Computed values

compound  space group  case  functional  remark  Q_Bader(W), q = 0 [e]
Ge4Se3S  P-1  interstitial W, an ordered alloy  r2SCAN+rVV10  this charge state isn't settled  0.84